{"formula": "RhTi₂", "sg": "I4/mmm, #139", "xc": "AM05", "avg. Fermi velocity vF [10⁵ m/s]": 4.029}
{"formula": "YZrPSe", "sg": "R3m", "xc": "HSE06", "remark": "doubtful: it includes the strain energy of another functional's geometry", "ΔEf [eV per atom]": -1.73}
{"formula": "Co₂LaSi₂Zr", "sg": "P3̄m1, #164", "xc": "HSE12s+SOC", "volume [Å3/atom]": 18.4}
{"formula": "Cl₆In₂Pb", "sg": "R3, #146", "xc": "PET-MAD-S 1.6 (machine-learned potential)", "remark": "without LO-TO splitting", "highest-frequency Γ mode without LO–TO splitting [1/cm]": 281}
{"formula": "ordered Ba₀.₈Ca₀.₂Se", "sg": "R3̄m, #166", "case": "using the Ba₄CaTe₅ cell parameters", "xc": "PBEsol", "frequency of the lowest Γ-point optical mode (negative values denote imaginary frequencies) [1/cm]": 26.97}
{"formula": "Na₂S₃SeSiSr", "sg": "Cm, #8", "xc": "PET-MAD-S 1.6 (machine-learned potential)", "bulk modulus B0 [GPa]": 29}
{"formula": "Br₂Cl₄MoRb₂", "sg": "I4/mmm, #139", "case": "using the Cs₂MoCl₄Br₂ cell parameters", "xc": "HSE06", "highest spin moment of any atom [Bohr magnetons]": 1.525}
{"formula": "Ca₂FeO₃", "sg": "P3̄m1, #164", "xc": "optB88-vdW", "net magnetic moment μ [μB/atom]": 0.67}
{"formula": "CsPtH2", "sg": "Cmcm", "xc": "r2SCAN", "remark": "without LO-TO splitting", "highest-frequency Γ mode without LO–TO splitting [1/cm]": 1725}
{"formula": "TaAu", "sg": "Cmme", "case": "at 5 GPa", "xc": "r2SCAN", "frequency of the lowest Γ-point optical mode (negative values denote imaginary frequencies) [1/cm]": 45.43}
{"formula": "CS₂", "sg": "R3̄c, #167", "xc": "HSE06+D3(BJ)", "computed band gap [eV]": 3.80}
{"formula": "MgTe", "sg": "R3m, #160", "case": "(0001) in-plane biaxial strain of -0.5%", "xc": "PBEsol", "frequency of the lowest Γ-point optical mode (negative values denote imaginary frequencies) [1/cm]": 32.65, "orientation-averaged phonon thermal conductivity at 300 K [W/mK]": 7.378, "κL perpendicular to c at 300 K [W/mK]": 7.333, "lattice thermal conductivity parallel to c (300 K) [W/mK]": 7.469, "average κL at 300 K (isotopically pure) [W/mK]": 7.573}
{"formula": "Co₂DyTi₂", "sg": "I4/mmm, #139", "case": "+1.5% [100] uniaxial strain", "xc": "SevenNet-0 (machine-learned potential)", "remark": "doubtful: it relaxed to a cell whose proportions differ from the given one's by over 8%", "strain energy per atom [meV/atom]": 1.039, "uniaxial stress σ (positive in tension) [GPa]": 1.329}
{"formula": "HfSiTa", "sg": "P4/nmm, #129", "xc": "PBEsol", "volume [Å3/atom]": 17.4}
{"formula": "ordered Sn₀.₄Si₀.₂Ge₀.₄", "sg": "R3m, #160", "xc": "PET-OMat-S (machine-learned potential)", "frequency of the lowest Γ-point optical mode (negative values denote imaginary frequencies) [1/cm]": 28.61}
{"formula": "Sr2MgAl3", "sg": "Cm", "xc": "PBEsol", "bulk modulus B0 [GPa]": 41}